Computed values

formula; case; method; remark; thermodynamic threshold (T = 0 K) [eV]
formation of a rearranged MoHCl⁺ ion via e⁻ + MoHCl₂ → MoHCl⁺ + Cl + 2e⁻ in the gas phase; -; r2SCAN-D4//ωB97X-D3(BJ); not checked against measurements; 12.35
gas-phase dissociative electron attachment e⁻ + EtPO3H2 → CH3CHP(O)(OH)2⁻ + H; parent molecule: ethylphosphonic acid; CCSD(T)//ωB97X-D3(BJ); not checked against measurements; 2.65
gas-phase dissociative electron attachment e⁻ + Ti(MeCp)F3 → TiF3 + MeCp⁻; -; B2GP-PLYP-D3(BJ)//ωB97X-D3(BJ); not checked against measurements; 1.65
electron-impact production of Br⁺ from gaseous NBr with neutral N and 2 free electrons in the final state; -; ωB97M-V//ωB97X-D3(BJ); not checked against measurements; 13.82
gas-phase ion-pair formation e⁻ + SiH(NMe2) → Si(NMe2)⁺ + H⁻ + e⁻; -; CCSD(T)//ωB97X-D3(BJ); not checked against measurements; 8.90
gas-phase dissociative electron attachment e⁻ + Rh(thd) → Rh + thd⁻; thd: 2,2,6,6-tetramethyl-3,5-heptanedionato; r2SCAN-D4//ωB97X-D3(BJ); "not checked against measurements; a ground state's spin is unsure; an atom's spin-orbit lowering may be too small"; 0.67
gas-phase dissociative electron attachment e⁻ + MoCpMe(CO)3 → MoMe(CO)3 + Cp⁻; -; r2SCAN-D4//ωB97X-D3(BJ); not checked against measurements; 2.10
the gas-phase ion-pair formation e⁻ + ReBr → Re⁺ + Br⁻ + e⁻; -; B2GP-PLYP-D3(BJ)//ωB97X-D3(BJ); "not checked against measurements; a ground state's spin is unsure"; 7.12
the gas-phase dissociative ionization e⁻ + Pd(PF3)3 → Pd(PF3)2 + PF3⁺ + 2 e⁻; -; ωB97M-V//ωB97X-D3(BJ); not checked against measurements; 12.36
dissociative ionization of gas-phase SnBr₃I by electron impact to give SnBr₃⁺ + I + 2e⁻; -; CCSD(T)//ωB97X-D3(BJ); not checked against measurements; 10.57
the gas-phase dissociative ionization e⁻ + OsCp → Os + Cp⁺ + 2 e⁻; -; r2SCAN-D4//ωB97X-D3(BJ); "not checked against measurements; a structure keeps a stray imaginary mode"; 11.69
dissociative ionization of gas-phase SiF(NH₂)₃ by electron impact to give Si(NH₂)₃⁺ + F + 2e⁻; -; ωB97M-V//ωB97X-D3(BJ); not checked against measurements; 12.31
the gas-phase dissociative ionization e⁻ + Ir(acac)(C4H6) → Ir(acac) + 1,3-C4H6⁺ + 2 e⁻; acac: acetylacetonato, ligand: butadiene; ωB97M-V//ωB97X-D3(BJ); not checked against measurements; 12.85
dissociative electron capture by gaseous Mo(O₂CH)₂ to form the Mo(O₂CH)⁻ anion and neutral O₂CH; -; B2GP-PLYP-D3(BJ)//ωB97X-D3(BJ); "not checked against measurements; a ground state's spin is unsure"; 4.71
the gas-phase dissociative ionization e⁻ + Zr(OEt) → Zr + OEt⁺ (rearranged) + 2 e⁻; -; CCSD(T)//ωB97X-D3(BJ); "not checked against measurements; an atom's spin-orbit lowering may be too small"; 11.27
gas-phase reaction e + C₂F → C2 + F⁺ + 2e; parent molecule: fluoroethynyl radical; ωB97M-V//ωB97X-D3(BJ); "not checked against measurements; unsure, as CCSD(T) disagrees"; 22.47